Simulation summary

SiP [I4/m, no. 87]
functional: DFT (r2SCAN)
net magnetic moment μ: 0.0 μB per atom

Rb3KAu4Zn4 [P-3m1]
functional: DFT (r2SCAN)
net magnetic moment μ: 0.0 μB per atom

CuTaW2Te6 [Cmc21]
functional: DFT (r2SCAN)
net magnetic moment μ: 0.0 μB per atom

Be$_{2}$Sn$_{2}$AsP$_{3}$ [C2, no. 5]
functional: DFT (r2SCAN)
net magnetic moment μ: 0.0 μB per atom

LaZnAl$_{3}$As$_{4}$O [P3m1, no. 156]
functional: DFT (PBEsol)
net magnetic moment μ: 0.0 μB per atom

YGe$_{2}$ [Cmcm, no. 63]
functional: DFT (r2SCAN)
net magnetic moment μ: 0.0 μB per atom

Ba$_{3}$Bi$_{2}$ [Pnma, no. 62]
functional: r²SCAN+rVV10
net magnetic moment μ: 0.0 μB per atom

AlAsO$_{3}$ [R$\bar{3}$, no. 148]
functional: DFT (r2SCAN)
net magnetic moment μ: 0.0 μB per atom

AgAsSe$_{2}$ [R$\bar{3}$, no. 148]
functional: r²SCAN+rVV10
net magnetic moment μ: 0.0 μB per atom

Ta3MoC4 [Pm-3m]
functional: DFT (r2SCAN)
net magnetic moment μ: 0.0 μB per atom

ordered In$_{0.5}$Al$_{0.5}$P [Pna2$_{1}$, no. 33]
functional: HSEsol
net magnetic moment μ: 0.0 μB per atom

OF2 [Aea2]
functional: r²SCAN+rVV10
net magnetic moment μ: 0.0 μB per atom

Rh$_{4}$Cd$_{3}$Pb [Im$\bar{3}$m, no. 229]
functional: DFT (PBEsol)
net magnetic moment μ: 0.0 μB per atom

Li$_{2}$In$_{3}$Si$_{2}$As [Imm2, no. 44]
functional: DFT (r2SCAN)
net magnetic moment μ: 0.0 μB per atom

Cs4Mg2CdZn3Te8 [C2]
functional: DFT (r2SCAN)
net magnetic moment μ: 0.0 μB per atom

Cu$_{9}$Be$_{5}$AuSi$_{5}$S$_{20}$ [I$\bar{4}$, no. 82]
functional: DFT (r2SCAN)
net magnetic moment μ: 0.0 μB per atom

GaGe$_{2}$SbTe$_{6}$ [R3, no. 146]
functional: r²SCAN+rVV10
net magnetic moment μ: 0.0 μB per atom

ordered Ba$_{0.5}$Sr$_{0.5}$O [R$\bar{3}$m, no. 166]
functional: DFT (r2SCAN)
net magnetic moment μ: 0.0 μB per atom

Sn$_{2}$Ta$_{2}$O$_{7}$ [Fd$\bar{3}$m, no. 227]
functional: HSEsol
net magnetic moment μ: 0.0 μB per atom

Ni$_{2}$TiTe$_{2}$ [Pmma, no. 51]
functional: DFT (r2SCAN)
remark: the magnetic order is undecided
net magnetic moment μ: 0.0 μB per atom

CoBeP [Pnma, no. 62]
functional: DFT (r2SCAN)
net magnetic moment μ: 0.0 μB per atom

CsCuZnTiSe4 [P2]
functional: HSEsol
net magnetic moment μ: 0.0 μB per atom

ScNb$_{3}$O$_{6}$ [P$\bar{6}$2m, no. 189]
functional: hybrid DFT (HSE06)
net magnetic moment μ: 0.0 μB per atom

BeGeN$_{2}$ [Pna2$_{1}$, no. 33]
functional: r²SCAN+rVV10
net magnetic moment μ: 0.0 μB per atom

LiC$_{6}$ [R$\bar{3}$m, no. 166]
functional: DFT (r2SCAN)
net magnetic moment μ: 0.0 μB per atom

MnIrP$_{8}$ [P$\bar{1}$, no. 2]
functional: DFT (r2SCAN)
net magnetic moment μ: 0.0 μB per atom

Zn2HfSnN4 [P21]
functional: DFT (r2SCAN)
net magnetic moment μ: 0.0 μB per atom

Ag2ZnSiTe4 [Pc]
functional: DFT (r2SCAN)
net magnetic moment μ: 0.0 μB per atom

SrWON$_{2}$ [Cc, no. 9]
functional: rev-vdW-DF2
net magnetic moment μ: 0.0 μB per atom

ordered BSe$_{0.5}$S$_{0.5}$ [P$\bar{3}$m1, no. 164]
functional: r²SCAN+D4
net magnetic moment μ: 0.0 μB per atom

HfBeB [P-6m2]
functional: DFT (r2SCAN)
net magnetic moment μ: 0.0 μB per atom

HfTaN2 [P63/mmc]
functional: DFT (r2SCAN)
net magnetic moment μ: 0.0 μB per atom